First-principles data

We ran PET-OMat-S (machine-learned potential) on CdLiCsTe2 (I-4m2) and found that its volume is 35 Å³ per atom.

We ran Stillinger-Weber (force field) on HgCd2Se2Te (P3m1) and found that its volume is 30 Å³ per atom.

We ran DFT-LDA on PtPdCa2O6 (P312) and found that its volume is 13 Å³ per atom.

When Ag2HgSiS3Te (Cm) is calculated with r2SCAN meta-GGA, the volume is 24 Å³ per atom.